Calculated properties

Compound  Space group  Case  Functional  Remark  Result
Ag2CuSn  Pmmn  (100) surface, 6.9 Å film  GGA-PBEsol  doubtful  density of states within about 0.2 eV of the Fermi level 0.313 states/eV per atom
Au1 Cu1 Hf1 In1  F-43m, No. 216  (110)-oriented surface, film thickness 6.9 Å  r2SCAN+SOC  -  density of states within about 0.2 eV of the Fermi level 0.664 states/eV per atom
Bi2 Ga1 Hf3 Zr3  P-62m, No. 189  (10-10)-oriented surface, film thickness 19.7 Å  r2SCAN-L  -  density of states within about 0.2 eV of the Fermi level 0.765 states/eV per atom
Ca1 Ge2 Ir1 Mn1  I-4m2, No. 119  (100)-oriented surface, film thickness 6.0 Å  GGA-PBEsol  -  density of states within about 0.2 eV of the Fermi level 0.477 states/eV per atom; spin polarisation near the Fermi level -0.28 %; largest spin moment on one atom 3.185 μB
Au5Zn4Ge  P4/mmm  -  HSE  -  density of states within about 0.2 eV of the Fermi level 0.205 states/eV per atom
CaGa3Al  I4mm  -  OFR2  -  density of states within about 0.2 eV of the Fermi level 0.193 states/eV per atom
Ag1 Ca3 In2  P4/mmm, No. 123  (110)-oriented surface, film thickness 10.5 Å  r²SCAN  doubtful  density of states within about 0.2 eV of the Fermi level 0.443 states/eV per atom
B4 Re1 U1  Cmmm, No. 65  (010)-oriented surface, film thickness 9.3 Å  N12  -  density of states within about 0.2 eV of the Fermi level 0.786 states/eV per atom
Cu1 Ga1 Pt2  I4/mmm, No. 139  (100)-oriented surface, film thickness 9.9 Å  MS-PBEl  doubtful  density of states within about 0.2 eV of the Fermi level 0.425 states/eV per atom
Au2 Cu3 In1 Sn6  P-3m1, No. 164  (10-10)-oriented surface, film thickness 7.4 Å  HSE  doubtful  density of states within about 0.2 eV of the Fermi level 0.296 states/eV per atom
Y4RuIr2  R-3m  (10-11) surface, 8.1 Å film  r2SCAN+D3(BJ)  -  density of states within about 0.2 eV of the Fermi level 0.566 states/eV per atom
Mo1 W5  C2/m, No. 12  (100)-oriented surface, film thickness 4.7 Å  r²SCAN  -  density of states within about 0.2 eV of the Fermi level 1.466 states/eV per atom